Calculated properties

Calculations on bunsenite (nickelous oxide) ((001) in-plane biaxial strain of -2.4%) with WC (remark: doubtful) yield a density of states within about 0.2 eV of the Fermi level of 0.954 states/eV per atom and a mean Fermi velocity of 4.077 10⁵ m/s.
Calculations on CHfNZr (space group #10) (uniaxial strain ∥ [001]: -1.5%, transverse dimensions constant) with PBEsol yield a density of states within about 0.2 eV of the Fermi level of 0.249 states/eV per atom, an energy relative to the unstrained cell of 4.802 meV/atom and a uniaxial stress, positive in tension of -7.977 GPa.